Simulation summary

formula, case, functional, remark, partial charge of the attacked lanthanum from Bader analysis [e], net Bader charge on the departing O [e], AIM charge on the chlorine atom from the reactant molecule [e], Bader charge of the transferred hydrogen [e]
non-crystalline LaAlO3, "reaction La-O + HCl → La-Cl + H-O of one molecule with one La-O bond, FS of the reaction at a single 2.28 Å bond chosen for low ETS, 6 O around the attacked La and 3 La around the leaving O, its other bonds at 103° and 114° to this one", r2SCAN+rVV10, a learned potential made the glass; other bonds change too; the molecule falls apart with no barrier; the attacked bond doesn't fully break, 2.13, -1.33, -0.79, 0.58